cubic diamond (C), beryllium-vacancy complex, charge +1, spin 1/2, about Cs symmetry, nucleus: C with 4 C at 1.52 to 1.56 Å, 3.99 Å from the atom with the most spin, mean of 4 alike / DFT-HSE06 (remark: may not be the lowest state of this charge) / ¹³C hyperfine A-tensor eigenvalue closest to zero 10.3 MHz / A(¹³C) principal value (second largest in magnitude) 11.3 MHz / largest-magnitude principal value of the ¹³C hyperfine tensor 16.3 MHz / core spin-polarisation contribution to the ¹³C Fermi contact term -1.43 MHz